{"compound": "substitutional titanium at the Hf site in the 180° polarization domain wall lying on (010) in Pca2_1 Hf0.5Zr0.5O2", "system": "tetragonal pattern preserved, polar layers aligned, layered cation ordering alternating along c, charge state 0, defect at (0, 0, 0) in the nonpolar parent cell, one defect per 53 Å² of wall area, wall motion with O remaining inside its cation tetrahedron", "method": "HSE06 on r2SCAN+rVV10 geometries", "remark": "not checked against measurements", "easier-direction activation barrier for a domain-wall step across the defect [eV]": 0.065, "activation energy of the single wall step that crosses the defect, taken in the harder direction [eV]": 0.223, "largest overall uphill energy for the domain wall to get past the defect, easier of the two directions [eV]": 0.436, "Ea for domain-wall motion past the defect (overall, hard direction) [eV]": 0.438, "domain-wall motion barrier without the defect, for the same wall area [eV]": 0.145}
{"compound": "substitutional In on the Al site at the 180° domain wall lying in the (21-30) plane of wurtzite AlN", "system": "stepped IDB* (a kink each 2½ cells), propagating through movement of those kinks, net defect charge 0, one defect in each 123 Å² of wall", "method": "HSE06 on r2SCAN+rVV10 geometries", "remark": "not checked against measurements", "easier-direction activation barrier for a domain-wall step across the defect [eV]": 1.373, "activation energy of the single wall step that crosses the defect, taken in the harder direction [eV]": 1.383, "largest overall uphill energy for the domain wall to get past the defect, easier of the two directions [eV]": 1.668, "Ea for domain-wall motion past the defect (overall, hard direction) [eV]": 1.680, "domain-wall motion barrier without the defect, for the same wall area [eV]": 1.497}